Calculated properties

SevenNet-l3i5 (machine-learned potential) run on Nb4VCu5 (space group P4/mmm) finished: ΔE_f = 0.16 eV/atom
DFT-r2SCAN run on MgHg4Se2Te3 (space group I-4m2) finished: elastic modulus C44 = 17.75 GPa, Poisson's ratio (Hill) = 0.362, longitudinal acoustic velocity (polycrystalline average) = 2.947 km/s, S-wave velocity of the polycrystalline material = 1.371 km/s, elastic Debye temperature θ_D = 143.6 K
DFT-HSE06 run on B7N2P2As3 (space group Cm) finished: average electron effective mass = 0.48 m_0
DFT (LDA) run on Rb2N2F (space group C2/m), +3.6% shear strain between [001] and [010] finished: calculated E_g = 0.00 eV
DFT-PBEsol run on CoIr4 (space group R-3m) finished: density of states within about 0.2 eV of the Fermi energy = 1.023 states/eV per atom, spin polarization P close to the Fermi level = -10.48 %, highest spin moment of any atom = 1.487 μ_B
DFT-r2SCAN run on Cu2AgPt2 (space group I4mm) finished: density of states within about 0.2 eV of the Fermi energy = 0.631 states/eV per atom
rVV10 run on C2N2Se (space group Cmce), at 2 GPa (remark: without LO-TO splitting) finished: highest phonon wavenumber at q = 0 (without LO–TO splitting) = 2194 cm^-1
rMS-RPBEl run on CuCaAs (space group I41md) finished: ΔE_f = -0.75 eV/atom
DFT-r2SCAN run on V3GeC (space group Cmcm) finished: unit cell dimension a = 3.063 Å, b = 9.947 Å, lattice parameter c = 7.822 Å, ρ = 6.617 g/cm3, mean distance to the closest neighbouring atom = 2.121 Å
HSEsol run on Ba8Sn3GeP8 (space group P1), -2.4% biaxial strain in the (001) plane, other dimensions held finished: calculated lowest direct bandgap = 0.795 eV
HISS run on FeCo3Pd (space group Imm2) finished: calculated E_g = 0.00 eV
DFT-PBEsol run on InPt3Mg4 (space group P4/mmm) finished: V/N = 16.7 Å³ per atom